- AlInO3 in P63/mmc, (10-10) surface, 11.3 Å film: PBEsol E_vac − E_CBM 4.29 eV
- ScAlO3 in R3c, (11-20) surface, 7.6 Å film: PBEsol surface energy 1.61 J/m^2
- tetragonal lanthanum dicarbide(110), 14.0 Å film: PBE near-Fermi-level density of states (DOS, window half-width ≈ 0.2 eV) 0.321 states/eV per atom
- CaFeCoP2 in I-4m2, (100) surface, 7.6 Å film: LDA (remark: doubtful) near-Fermi-level density of states (DOS, window half-width ≈ 0.2 eV) 0.882 states/eV per atom
- CrMnAs2, (010) film, about 12 Å thick (on the ordered crystal's own axes), with Fe for the outermost Cr: PBEsol ⟨dNN⟩ 2.329 Å, height difference Δz between the highest and lowest atoms 10.62 Å, first-neighbor distance from a substitutional site to the film's host atoms 2.252 Å
- rhombohedral Cd₂AsBr in R3m: LAK (remark: doubtful: it includes the strain energy of another functional's geometry) heat of formation -0.56 eV atom⁻¹
- Cd8Te3Se5 in Cm: PBE heat of formation -0.56 eV atom⁻¹
- ZrTiSi2 in P21/m, (010) surface, 5.5 Å film: r2SCAN near-Fermi-level density of states (DOS, window half-width ≈ 0.2 eV) 0.457 states/eV per atom